Calculated properties

Task: estimate the HSE06 ΔSCF on r2SCAN+rVV10 geometries result for a C atom (in C6H17HfN3; bonded to 3 H and N; one of 5 alike) of the adsorbed product of the step O-Hf(NMe2)3* + O → O-Hf(NMe2)2(NMeCH2)* + OH (earlier: Hf(NMe2)4 binds at O-H and loses NMe2 as HNMe2) on monoclinic HfO2(-111) hydroxylated to 2.3 bridged and 2.3 terminal OH groups/nm² (surface concentration Γ = 0.76 nm⁻²) (remark: not checked against measurements; the product may have lower forms).
Answer: C 1s core-level shift (CLS) vs. C bonded to 3 H and N in gas-phase TDMAH, averaged over 8 such atoms -0.25 eV